First-principles data

Calculations on rs-AlN with 4.17 cation% Zn and 4.17 cation% Zr (stress-free, one quasi-random Al44Zn2Zr2N48 cell) with r²SCAN+rVV10 yield a Bader charge of Al (average) of 2.54 e, a Bader charge of Zr (average) of 2.38 e, a Bader charge of Zn (average) of 1.21 e and a Bader charge of N (average) of -2.48 e.

With DFT-r2SCAN, we obtain for Te replacing Ge at the coherent twin interface with (111) twin plane in Ge in Fd-3m (charge 0) (remark: the charge may not stay on the guest) a net atomic charge of Te from Bader analysis, site nearest the fault plane of -0.20 e, a shortest interatomic distance from Te at the site adjacent to the fault plane (closest site) of 2.748 Å, a tellurium Bader net charge away from the fault (bulk-like site) of -0.20 e, a nearest-neighbor distance of Te far from the fault of 2.746 Å and a relaxation volume Ω<sub>rel</sub> in the bulk-like region distant from the fault of 21.6 Å3.

With transition-state theory on rev-vdW-DF2//r²SCAN+rVV10 (no better than guessing on published processes), we obtain for the initial uptake of (ethylcyclopentadienyl)(pyrrolyl)ruthenium with no inhibitor on amorphous Si<sub>3</sub>N<sub>4</sub> film surface (4.3 NH<sub>2</sub>/nm² and 4.3 NH/nm²) against amorphous SiO<sub>2</sub> film surface (4.1 OH/nm²) (precursor at 10 Pa) (remark: this method missed its lab check on sticking probabilities; first steps on ideal surfaces, not a film's selectivity; one patch of a glass that a learned potential made; the slab has a lower form; this approach missed its lab check on selectivity; uptake on SiO2 is rough) a log10 of the uptake rate ratio of Si<sub>3</sub>N<sub>4</sub> to SiO<sub>2</sub> at 250 °C of -8.3 and a log10 of the uptake rate ratio of Si<sub>3</sub>N<sub>4</sub> to SiO<sub>2</sub> at 350 °C of -6.9.

Calculations on the reaction H2O(g) → OH* + H* (dissociative adsorption) at the two atoms of one dimer (bare As and bare As) on clean GaAs(001) with the β2(2×4) reconstruction (the dimer is a top one, 2.55 nm² cell) with transition-state theory on r²SCAN+rVV10 (remark: this method missed its lab check on barriers) yield a log10 of the rate in s⁻¹ per unoccupied site for gas-phase reactant at 1 Torr crossing the barrier at 400 °C of -12.2, a log10 of the rate in s⁻¹ per unoccupied site for gas-phase reactant at 1 Torr crossing the barrier at 550 °C of -9.4, a log10 of the rate in s⁻¹ per unoccupied site for gas-phase reactant at 1 Torr crossing the barrier at 700 °C of -7.4, a base-10 logarithm of the rate constant (s⁻¹) at 400 °C, with the adsorbed state as the initial state of -8.0, a base-10 logarithm of the rate constant (s⁻¹) at 550 °C, with the adsorbed state as the initial state of -4.1 and a base-10 logarithm of the rate constant (s⁻¹) at 700 °C, with the adsorbed state as the initial state of -1.4.

Calculations on AlN(10-10), with one NH2 on each top Al and one H on each top N, after adsorbing 4.3 HF per nm² (0.93 nm² cell) with r²SCAN+rVV10 yield a vacuum potential energy step change from the unmodified surface, relative to the deep-slab potential of -0.33 eV.

With RPBE//r²SCAN+rVV10, we obtain for the etch step (*O)3Si(CH3) + H2O(g) → (*O)2Si(CH3)(OH) + *OH (H2O breaking the Si-O back bond) on amorphous SiO2 with 4.1 Si-CH3 per nm² (at the Si that starts bonded to O at 1.62, O at 1.64, O at 1.67 and C at 1.85 Å, whose 1.62 Å bond breaks, 1.45 nm² cell) (remark: r2SCAN+rVV10 missed its lab check on barriers; may include the release of crowding strain; one patch of a glass that a learned potential made; one site of one small amorphous model) a barrier height ΔE‡ above the adsorbed pre-reaction complex of 1.57 eV, a TS energy relative to isolated reactants of 1.51 eV and an activation energy of the reverse reaction of 1.04 eV.

Calculations on polar orthorhombic (Pca21) ZrO2 with Ca on 3.12% of the cation sites and compensating vacancies on 1.56% of the O sites (stress-free, one quasi-random Zr31CaO63 cell, uniform polarization reversal with oxygen crossing the cation planes, through Pbcm) with HSE06 on r²SCAN+rVV10 geometries yield a computed band-gap energy (at the transition state) of 4.75 eV.

Calculations on a two-atom system of uncharged S and Sr in free space (lowest electronic state found, classical scattering by the repulsive part of the potential, by centre-of-mass energy) with scalar-relativistic MP2 (remark: not checked against measurements) yield a MTCS at 100 eV of 4.11 Å², a MTCS at 300 eV of 2.41 Å², a MTCS at 1000 eV of 1.14 Å² and a MTCS at 3000 eV of 0.543 Å².

Calculations on the elementary step SiHN(CH<sub>3</sub>)<sub>2</sub>* + * → SiN(CH<sub>3</sub>)<sub>2</sub>* + H* on TaSi<sub>2</sub>(10-12) with Si termination with optB88-vdW//rev-vdW-DF2 (remark: not checked against measurements) yield a reaction energy with each species adsorbed separately of -0.06 eV.

Calculations on a near-interface Si dangling bond with three O back-bonds at SiO<sub>2</sub>/Si(111) (4.8 Å into the amorphous SiO2 from interface 2, total charge 0, reaction: Si• + H2 → Si-H + H) with r²SCAN + transition-state theory with a kT/h prefactor (remark: one path at one site in one model; the same calculation in HSE06 missed its lab check) yield a log10 k<sub>f</sub> (k<sub>f</sub> in s⁻¹, ZPE-corrected) at 125 °C of 10.1 and a log10 k<sub>f</sub> (k<sub>f</sub> in s⁻¹, ZPE-corrected) at 400 °C of 11.5.

With r²SCAN+rVV10, we obtain for a free-standing HfO<sub>2</sub> slab (parent phase: monoclinic P21/c, orientation: (-101), cation layers: 8) (with 4 H2O taken up on each face per 35 Å² cell) (remark: not checked against measurements) a mean bond distance from surface O to its 3 nearest-neighbor cations of 2.09 Å, an average q<sub>Bader</sub> of surface O bound to 3 cations of -1.30 e, an average metal–OH bond length of surface μ_1-OH of 2.14 Å, an average Bader charge on surface OH species coordinated to 1 metal atom of -0.71 e, a mean bond distance from surface OH to its 2 neighbouring cations of 2.23 Å and an average Bader charge on surface OH groups coordinated to 2 metal atoms of -0.71 e.

With r²SCAN with HSE06 band edges, we obtain for a Ce substitutional on Y (CeY) in cubic O<sub>3</sub>Y<sub>2</sub> (on the 8a site with 6 O neighbours at a mean 2.28 Å) (remark: such peaks were too low in GaN; not checked against measurements) a peak emission energy E<sub>em</sub> for hole capture at charge 0 (if radiative) of 2.33 eV.

With DFT-r2SCAN, we obtain for monoclinic (P21/c) ZrO<sub>2</sub> with Ga on 3.12% of cation sites and F on 1.56% of anion sites (stress-free, one quasi-random Zr31GaO63F cell) (remark: not checked against measurements) a mean optical dielectric constant of 4.80.

With r²SCAN ΔSCF, we obtain for an O atom (neighbours Ga at 1.82 Å (which has 4 O), Zn at 1.89 Å (4 O), Zn at 1.90 Å (5 O)) in low-density a-InGaZnO<sub>4</sub> model with ρ = 5.53 g·cm⁻³ (defect-free, quenched sample 6) (remark: not checked against measurements; a learned potential made the glass) an oxygen 1s core-level binding energy minus its mean value in the film without defects of -0.31 eV.

Calculations on the loss of Cl⁻ from GaOCl on gas-phase electron attachment to leave neutral GaO with ωB97M-V//ωB97X-D3(BJ) (remark: not checked against measurements) yield a 0 K thermochemical threshold energy of 0.03 eV.

With r²SCAN+rVV10//rev-vdW-DF2, we obtain for SiH<sub>2</sub>N(CH<sub>3</sub>)<sub>2</sub>* → N(CH<sub>3</sub>)<sub>2</sub>* + SiH<sub>2</sub>* on Si-terminated tetragonal WSi<sub>2</sub>(112) (remark: not checked against measurements) a reaction energy with each species adsorbed separately of 0.02 eV.

With r²SCAN ΔSCF, we obtain for a Ga atom (neighbours O at 1.81, 1.85, 1.89 and 1.90 Å; nearest metal In at 3.29 Å) in amorphous In-Ga-Zn-O (In:Ga:Zn = 3:1:2) (defect-free, quenched sample 5) (remark: not checked against measurements; a learned potential made the glass) a gallium 2p core-level binding energy minus its mean value in the film without defects of -0.02 eV.

Calculations on the CsCl-type RhAl(110) / 14.3 O atoms per nm² / CsCl-type RhAl(110) junction (listed from the bottom up, close-packed rows parallel) with DFT-PBEsol (remark: the same calculation in r2SCAN missed its lab check; an idealized interface; the parted faces rebuild) yield a separation energy per unit area at the weakest plane of 1.66 J/m2.

With LAK ΔSCF on r²SCAN geometries, we obtain for an In atom (neighbours O at 2.06, 2.18, 2.21, 2.34 and 2.52 Å; H at 1.76 Å; nearest metal Ga at 3.25 Å; 1.76 Å from the defect) at interstitial H (charge -1; as H on metal; nearest metals In at 1.8 Å, In at 2.2 Å, Ga at 2.3 Å, In at 2.6 Å and Ga at 3.5 Å) in amorphous In-Ga-O with In:Ga = 2:1 (remark: not checked against measurements; a learned potential made the glass; usually not the lowest form at this charge; without the cell's charged background, about 0.2 eV higher per unit of positive charge) an indium 3d core-level binding energy minus its mean value in the film without defects of -0.04 eV.

Calculations on gaseous NbCl (name: niobium monochloride) with ωB97M-V//ωB97X-D3(BJ) (remark: a ground state's spin is unsure) yield a ΔE<sub>relax</sub> (anion, neutral geometry → anion geometry) of -0.05 eV.

Calculations on an O atom (bonded to 3 In and 1 Ga; 3.67 Å from the defect) at interstitial H (charge -1; as a hydroxyl; nearest metals Zn at 2.4 Å, Zn at 2.5 Å, In at 2.8 Å, In at 2.9 Å and In at 2.9 Å) in amorphous In-Ga-Zn-O (In:Ga:Zn = 2:2:1) with DFT-r2SCAN (remark: such values missed their lab check; a learned potential made the glass; metals trap two of the electrons, and in HSE06 such forms are almost never as stable as charge +1; includes a lasting rearrangement of the glass) yield a ¹⁷O C_Q of -1.99 MHz and an electric-field-gradient (EFG) asymmetry η of 0.67.

With ωB97M-V//ωB97X-D3(BJ), we obtain for the gas-phase dissociation Si(iPr)Cl3⁺ → SiCl3⁺ + iPr (remark: not checked against measurements) a 0 K dissociation energy of 1.82 eV.

Calculations on the gas-phase unimolecular decomposition of the Ir(CO)(N<sub>2</sub>) cation to the Ir(N<sub>2</sub>) cation and neutral CO with ωB97M-V//ωB97X-D3(BJ) (remark: not checked against measurements; unsure, as CCSD(T) disagrees) yield a 0 K dissociation energy of 2.63 eV.

With DFT-PBEsol, we obtain for polar orthorhombic (Pca21) Hf0.5Zr0.5O2 with Sc on 6.25% of the cation sites and compensating vacancies on 1.56% of the O sites ((001) film at -1% biaxial strain, one quasi-random Hf15Zr15Sc2O63 cell, single domain, axis 1 the long one and 3 along the polarization as counted from fluorite) (remark: not checked against measurements) a piezoelectric stress coefficient e<sub>33</sub> of -0.96 C/m2, a piezoelectric stress coefficient e<sub>31</sub> of -0.88 C/m2, a piezoelectric stress coefficient e<sub>32</sub> of -1.44 C/m2, a piezoelectric stress coefficient e<sub>15</sub> of -0.09 C/m2 and a piezoelectric stress coefficient e<sub>24</sub> of 0.78 C/m2.

With transition-state theory on optB88-vdW//r²SCAN+rVV10 (no better than guessing on published processes), we obtain for the initial uptake of triethylaluminium after the inhibitor aniline (100 Pa; a full layer wherever it stays) on pristine W(110) compared with an amorphous Si<sub>3</sub>N<sub>4</sub> surface carrying 4.3 NH<sub>2</sub> and 4.3 NH groups per nm² (precursor at 10 Pa) (remark: r2SCAN+rVV10 missed its lab check on sticking probabilities; first steps on ideal surfaces, not a film's selectivity; one patch of a glass that a learned potential made; the slab has a lower form; this approach missed its lab check on selectivity; uptake on W(110) may be too high) a log10(R_W(110)/R_Si<sub>3</sub>N<sub>4</sub>) for uptake at 150 °C of 0.0 and a log10(R_W(110)/R_Si<sub>3</sub>N<sub>4</sub>) for uptake at 250 °C of 0.1.

Calculations on the 180° domain boundary on (10-10) in wurtzite CdSe (the zigzag inversion boundary IDB*) with HSE06 on r²SCAN+rVV10 geometries (remark: not checked against measurements) yield an areal energy density of the domain wall of 88.3 mJ/m² and a domain-wall migration barrier per unit area of 168.8 mJ/m².

Calculations on the gas-phase dissociative ionization e⁻ + Ti(vinyl)(OMe)3 → Ti(vinyl)(OMe)2 + OCH3⁺ (rearranged) + 2 e⁻ with B2GP-PLYP-D3(BJ)//ωB97X-D3(BJ) (remark: not checked against measurements) yield a 0 K thermochemical threshold energy of 11.60 eV.

With harmonic transition-state theory on r²SCAN+rVV10//rev-vdW-DF2, we obtain for the elementary step Al(acac)(CH<sub>3</sub>CH(CH<sub>2</sub>)CH<sub>3</sub>)2* → Al(CH<sub>3</sub>CH(CH<sub>2</sub>)CH<sub>3</sub>)2* + acac* over NiAl(110) with mixed Al/Ni termination (acac: acetylacetonate) (remark: the same calculation in rev-vdW-DF2 missed its lab check on barriers; only an estimate, as no saddle converged) a log10 of the forward rate coefficient in s⁻¹ at 200 °C of 2.9, a log10 of the forward rate coefficient in s⁻¹ at 300 °C of 5.0, a log10 of the forward rate coefficient in s⁻¹ at 400 °C of 6.5, a log10 of the site-normalized backward rate constant in s⁻¹ at unit coverages, 300 °C of 5.4 and a log10 of the probability of reaction per surface impingement from the gas at 300 °C of -3.8.

With DFT-PBEsol, we obtain for the band of the rock of SiH3 bonded to Si (mixed with the motion of the slab's own bonds; 4 modes per cell) at the reacting site after the step Si2H6(g) → SiH3* + SiH3* (at the two atoms of one dimer (bare Si and bare Si)) on (2×1)-reconstructed Si<sub>0.5</sub>Ge<sub>0.5</sub>(001) surface terminated with hydrogen except at the reaction site (2.5 nm² cell) (remark: not checked against measurements; the product may have lower forms) an infrared intensity per cell for polarization perpendicular to the surface of 0.7 km/mol.

With B3LYP-D4/C-PCM, we obtain for the first transition state in the aqueous cleavage of the Si-O bond of Si(OH)3-OH by H2SO4 (3 further explicit waters, etchant at 1 mol/L, its parts already together, associative path; at this point: Si-O forms and 2 H transfers) a Si–O distance to the leaving group of 1.640 Å, a magnitude of the unstable-mode frequency of 186 cm^-1, a r(Si–O, forming) of 2.228 Å and an angle between the incoming and leaving groups at the reaction center of 88 °.

Calculations on the gas-phase reaction CH3CH(CH3)NHCCH → CH3CHCH3 + CHCNH with ωB97M(2)//PBE0-D3(BJ) (remark: not checked against measurements) yield a 298 K enthalpy of reaction of 297.6 kJ mol⁻¹.

With RPBE//rev-vdW-DF2, we obtain for Ir(cyclo[CCHCHCHCH])(cod) adsorbed on Ir(111) (cod: 1,5-cyclooctadiene) (remark: the same calculation in rev-vdW-DF2 missed its lab check) an energy of formation from Ir(s), CH<sub>4</sub>(g) and H<sub>2</sub>(g) of 15.22 eV.